Computed values

Q: What does HSE06 on r2SCAN geometries give for an O atom (bonded to 1 In, 1 Ga and 1 Zn; 3.54 Å from the defect) at interstitial H (charge -1; as H on metal; nearest metals In at 1.7 Å, Zn at 2.7 Å, In at 2.7 Å, Zn at 3.9 Å and Ga at 3.9 Å) in InGaZnO4 in a low-density amorphous state at 5.53 g/cm³ (remark: such values missed their lab check; a learned potential made the glass; usually not the lowest form at this charge; includes a lasting rearrangement of the glass)?
A: The ¹⁷O quadrupole coupling constant (C_Q) is 5.07 MHz.